Q: What does PBEsol give for YbC6 in P63/mmc?
A: The cell volume per atom is 10.1 Å^3/atom.

Q: What does PET-MAD-S 1.6 (machine-learned potential) give for SnSiGe$_2$ in Pmm2, no. 25 (at 2 GPa)?
A: The cell volume per atom is 24.3 Å^3/atom.